Calculated properties

Crystal  Space group  Case  Theory  Calculated band gap E_g [eV]  measured
HfSi₅C₆  No. 156  -  HSE  1.75  -
21R-SiC  -  +1.6% biaxial strain in the (0001) plane  TPSS  1.74  unstrained SiC (21R, R3m): band gap 2.86 eV (4.2 K, indirect, exciton gap (exciton binding energy not added))
RbAlSiO₄  No. 173  -3% uniaxial strain along [11-20]  LDA  4.38  -
TiO₂  No. 141  on the lattice of HfO2  PBEsol0  3.93  unstrained TiO2 (phase not stated): band gap 3.2 eV